tetragonal MgCd₂HgTe₄ (P-42m, #111)
functional: LAK
calculated band gap: 0.99 eV

Pd2Ag2Al (Fmmm)
functional: DFT (r2SCAN)
calculated band gap: 0.00 eV

monoclinic Li₃H₃I₂ClBr₃ (Cm, #8), ε_biax = +1% in the (001) plane, all other strains zero
functional: r2SCAN+D3(BJ)-ATM
calculated band gap: 4.43 eV

tetragonal Co₂NbSi₂ (I4/mmm, #139), +1.6% (100) biaxial strain
functional: SCAN
calculated band gap: 0.00 eV

ScInN2 (I41/amd), -0.75% biaxial strain in the (001) plane
functional: hybrid DFT (HSE06)
calculated band gap: 2.37 eV

orthorhombic RhGaS (Pmn2₁, #31), uniaxial ε_[010] = +2%, ε⊥ = 0
functional: DFT (r2SCAN)
calculated band gap: 0.45 eV

CdHfN2 (R-3m), on the lattice of ZnHfN2
functional: hybrid DFT (HSE06)
calculated band gap: 1.67 eV

Ti4Se5 (I4/m)
functional: HISS
calculated band gap: 0.00 eV

monoclinic Sn₂Si₃C₃ (Pm, #6), ε_biax = +1% in the (100) plane, all other strains zero
functional: v2-sregTM
calculated band gap: 0.00 eV

CuPt-ordered GaAlAs₂ (R3m, #160), 1 GPa
functional: DFT (r2SCAN)
calculated band gap: 1.41 eV

trigonal Ge₂NiF₆ (P-3, #147)
functional: HSEsol
calculated band gap: 4.82 eV

monoclinic Pb₅Se₄Te (C2/m, #12), +1.5% [001] uniaxial strain
functional: hybrid DFT (HSE06)
calculated band gap: 0.75 eV